Fe segregant at the coincidence interface between Cu(111) and β-Si3N4(0001), energetically preferred site, 0.50 nm² of interface per solute atom, 9:1 surface cells matched at 0°, mismatch strain of -0.3% and -0.3% taken up by Si3N4 by DFT-r2SCAN (remark: an idealized interface, with no sites tried inside the Si3N4) → distance from the Fe solute to the nearest N atom 1.93 Å, distance from the Fe solute to the nearest Cu atom 2.47 Å, distance from the Fe solute to the nearest Si atom 2.47 Å, Bader charge of the Fe solute 0.55 e, atomic magnetic moment of the Fe solute, Hirshfeld partitioning 2.88 Bohr magnetons, Fe solute Voronoi volume 12.2 Å^3